{"compound": "Nb3V3As2", "space_group": "R32", "method": "PBE", "remark": "doubtful: it includes the strain energy of another functional's geometry", "energy of mixing ΔE_mix (reference states: V3As and Nb3As, both in space group Pm-3n) [meV/atom]": 48.83}